compound  symmetry  system  theory  result  lab value
tetragonal AgInSe$_2$  -  biaxial ε$_∥$ = +1.5%, (110) plane  r2SCANh  calculated lowest direct band-gap energy E$_{dir}$ 0.979 eV; strain energy per atom 2.870 meV per atom; average in-plane stress (σ$_{xx}$ + σ$_{yy}$)/2 (tensile > 0) 1.101 GPa  unstrained AgInSe2 (chalcopyrite, I-42d): band gap 1.24 eV (300 K)
Ca3MoO6  C2/m  -  PBEsol  calculated lowest direct band-gap energy E$_{dir}$ 2.374 eV  -
CsRb2InBr3Cl  Pm  -  sX-LDA  calculated lowest direct band-gap energy E$_{dir}$ 3.725 eV  -
Hf1 O6 Sc2 Sr1  P$\bar{3}$m1, trigonal  -  mTASK  calculated lowest direct band-gap energy E$_{dir}$ 4.992 eV  -